Calculated properties

optB88-vdW//rev-vdW-DF2 gives TaNI₄(ads) → TaNI₃(ads) + I(ads) on ε-TaN(101̄1) (N termination) (remark: this method puts whole depositions too far uphill) an energy of reaction with all species adsorbed separately of -1.37 eV.
PBE0-D3(BJ) on r2SCAN+rVV10 geometries predicts that the reaction Si-Si + H2 → Si-H + H-Si of one molecule with one Si-Si bond in silicon-rich hydrogenated amorphous silicon nitride (SiN:H) with 13% H (modelled as Si52N56H16) (at one 2.37 Å bond picked as typical, with the attacked Si bonded to 1 H, 2 N and 1 Si, and the leaving Si to 2 N and 2 Si at angles of 105°, 115° and 124° to the bond) (remark: the same calculation in r2SCAN+rVV10 missed its lab check on reaction energies; the glass is a bond-switching model) has an energy change on reaction, starting from the free gas and the gas-free glass (negative when favoured) of -0.32 eV.
optB88-vdW//rev-vdW-DF2 predicts that the reaction CCHCC* → CCHC* + C* on Si-terminated HfSi(210) (axes b < c < a) (remark: not checked against measurements; the surface itself rearranges) has an energy of reaction with all species adsorbed separately of 0.20 eV.
rev-vdW-DF2 predicts that the reaction Al(Me-amd)I2* → Al(Me-amd)I* + I* on Al/Cu-terminated η2-CuAl(001) (axes b < c < a) (Me-amd: N,N'-dimethylacetamidinate) (remark: this method puts whole depositions too far uphill) has an energy of reaction with all species adsorbed separately of -0.21 eV.
rev-vdW-DF2 gives decomposition of adsorbed SiF₃CH₃ to adsorbed CH₃ and adsorbed SiF₃ on Co/Si-terminated CoSi₂(110) (remark: not checked against measurements) an energy of reaction with all species adsorbed separately of -0.29 eV.
r2SCAN+rVV10//rev-vdW-DF2 predicts that the reaction CHCHCH* → C2H2* + CH* on Pt(111) (remark: not checked against measurements) has an energy of reaction with all species adsorbed separately of -0.55 eV.
rev-vdW-DF2//r2SCAN+rVV10 gives the reaction SiH2Cl* + H* → SiH2* + HCl(g) (elimination from an adsorbed fragment; the group's Cl leaves with the other site's H, and its Si atom bonds to that site) at an atom of a step's edge and a top atom bonded to it (Si-SiH2Cl and C-H) on 4H-SiC(0001̄) with single-bilayer steps and hydrogen passivation everywhere but the reaction site (A = 2.62 nm² per surface cell) (remark: not checked against measurements) an energy change of reaction, final state = separated products of 2.90 eV, an E_rxn, adsorbed final state, no desorption of 2.61 eV and an E_des (product) of 0.29 eV.
rev-vdW-DF2 predicts that HCO* → CO* + H* on Rh(100) (remark: not checked against measurements) has an energy of reaction with all species adsorbed separately of -0.65 eV.
optB88-vdW//rev-vdW-DF2 gives the reaction Al(CH3)3* → Al(CH3)2* + CH3* on Al/Ni-terminated NiAl(110) precovered with 1.2 iPr-amd per nm² (1.64 nm² cell, iPr-amd: N,N'-diisopropylacetamidinate) (remark: this method puts whole depositions too far uphill) an energy of reaction with all species adsorbed separately of -0.29 eV.
optB88-vdW//rev-vdW-DF2 predicts that HCOOH* → COOH* + H* on acac-precovered Mo(110) (2.3 acac/nm²) (1.75 nm² cell, acac: acetylacetonate) (remark: not checked against measurements; the layer has a lower arrangement that the search missed) has an energy of reaction with all species adsorbed separately of -0.25 eV.
HSE06-D3(BJ)//r2SCAN+rVV10 predicts that the etch step (*O)SiF3 + HF(g) + HF(g) → *OH + HF(g) + SiF4(g) (HF breaking the last Si-O back bond, with a second HF as the proton's relay; once the site has reacted with 2 HF; the site also has a dative bond to *NH2) on Si₂N₂O (amorphous, surface groups per nm²: 1.7 NH₂, 3.4 OH, 3.4 NH) (Si centre, initial d(Si–F) = 1.64, 1.64, 1.67 Å, d(Si–N) = 1.75 Å, d(Si–O) = 1.77 Å, breaking the bond initially 1.77 Å long, 1.18 nm² cell) (remark: not checked against measurements; its edge-sharing tetrahedra may be unusually reactive; one patch of a glass that a learned potential made; one site of one small amorphous model; the by-product is still bonded; the reference surface relaxed to a lower form; the surface is metastable, as it has a lower form) has an E(adsorbed products) − E(separated reactants) of -0.92 eV and a ΔE for desorbing both volatile reaction products of 0.71 eV.
optB88-vdW//rev-vdW-DF2 gives the reaction Al(CH3)Cl* → AlCl* + CH3* on Al-terminated Ni2Al3(10-11) (remark: this method puts whole depositions too far uphill) an energy of reaction with all species adsorbed separately of -0.36 eV.
r2SCAN+rVV10 gives the etch step (*O)2HfF2 + HF(g) → (*O)HfF3 + *OH (HF breaking the Hf-O back bond; once the site has reacted with 1 HF; Hf in place of the reacting Si atom; the site also has a dative bond to *OH) on (101)-oriented α-cristobalite SiO₂ with 4.9 single surface silanol groups per square nanometer (simulation cell of 1.63 nm²) (remark: not checked against measurements; the path runs on past a lower adduct) a reaction energy ΔEr (product relative to isolated reactants) of -0.65 eV.
RPBE//rev-vdW-DF2 predicts that the dissociation step *IrO(CH₂CHCHCH₂) → *IrO + *CH₂CHCHCH₂ on the (100) facet of Ir (remark: this method puts whole depositions too far uphill) has an energy of reaction with all species adsorbed separately of -1.34 eV.
rev-vdW-DF2 on r2SCAN+rVV10 geometries predicts that the reaction Si-O + H2S → Si-SH + H-O of one molecule with one Si-O bond in a-HfSiO₄ (lowest among the bonds of this kind examined) (remark: the same calculation in r2SCAN+rVV10 missed its lab check on reaction energies; a learned potential made the glass; the search is unsure in glasses with a metal; the attacked bond doesn't fully break) has an energy change on reaction, starting from the free gas and the gas-free glass (negative when favoured) of -0.11 eV.
HSE06-D3(BJ)//r2SCAN+rVV10 with a ωB97M-V cluster correction predicts that the etch step (*Ge)(*Si)(*SiH)GeH + H(g) → (*Ge)(*Si)GeH2 + *SiH• (H• breaking the Ge-Si dimer bond, from the Ge side) on dimerized Si₀.₅Ge₀.₅(100)-(2×1) with all dimer atoms singly capped by hydrogen (at a site with one Ge that starts bonded to H at 1.54, Si at 2.40, Si at 2.46 and Ge at 2.44 Å, whose 2.46 Å bond breaks, 1.22 nm² cell) (remark: not checked against measurements; one random arrangement of the alloy) has a reaction energy ΔEr (product relative to isolated reactants) of -1.15 eV.
r2SCAN+rVV10//rev-vdW-DF2 gives the reaction HfCpNCl* → HfNCl* + (Cp)* on Hf/N-terminated HfN(100) (remark: this method puts whole depositions too far uphill) an energy of reaction with all species adsorbed separately of 0.44 eV.
optB88-vdW//rev-vdW-DF2 predicts that the reaction Ir(CH2CHCH)* → Ir* + CH2CHCH* on Al/Ir-terminated IrAl(110) precovered with 5.9 Al(CH3) per nm² (1.02 nm² cell) (remark: this method puts whole depositions too far uphill; the layer rearranges into a higher form than its reference, and a lower one may exist; an adsorbed state may be short-lived) has an energy of reaction with all species adsorbed separately of 0.80 eV.
RPBE//rev-vdW-DF2 predicts that the reaction SiBr₂N(CH₃)₂* → N(CH₃)₂* + SiBr₂* on Mo/Si-terminated tetragonal MoSi₂(110) (remark: not checked against measurements) has an energy of reaction with all species adsorbed separately of -0.04 eV.
rev-vdW-DF2//r2SCAN+rVV10 gives the reaction PH2* + H* → PH* + H2(g) (elimination from an adsorbed fragment; the group's H leaves with the other site's H) at neighbouring atoms of two dimers in one row (Ge-PH2 and Ge-H) on H/Ge(001)-(2×1), H-covered everywhere but the reaction site (A = 2.56 nm² per surface cell) (remark: not checked against measurements) a reaction energy to infinitely separated products (best site among those sampled) of 1.05 eV.
HSE06-D3(BJ)//r2SCAN+rVV10 gives the etch step (*Si)2(*SiI)SiI + F2(g) → (*Si)2SiIF + *SiIF (F2 breaking the Si-Si dimer bond) on I/Si(100)-(2×1) with I-Si-Si-I dimers (simulation cell of 1.18 nm²) (remark: not checked against measurements; a ligand bridges two atoms, which the equation doesn't show; includes the strain of a crowded layer) a reaction energy ΔEr (product relative to isolated reactants) of -5.85 eV.
optB88-vdW//rev-vdW-DF2 predicts that TaF(ad) → Ta(ad) + F(ad) on the Si-terminated TaSi₂(101̄2) slab pre-dosed with 2.6 SiCl per nm² (in-plane cell area 1.53 nm²) (remark: this method puts whole depositions too far uphill) has an energy of reaction with all species adsorbed separately of 1.39 eV.
RPBE//rev-vdW-DF2 predicts that the reaction Zr(cyclo[C(CH2)CHCHCHCH])(MeCp)* → Zr(MeCp)* + cyclo[C(CH2)CHCHCHCH]* on Al-terminated D023-ZrAl3(110) (remark: this method puts whole depositions too far uphill) has an energy of reaction with all species adsorbed separately of -0.95 eV.
optB88-vdW//rev-vdW-DF2 predicts that the dissociation of Mo(NH₃)P(PF₃)* into MoP(PF₃)* and NH₃* on Mo/N-terminated β-Mo₂N(001) (remark: this method puts whole depositions too far uphill; the program warned about an electronic state) has an energy of reaction with all species adsorbed separately of 0.01 eV.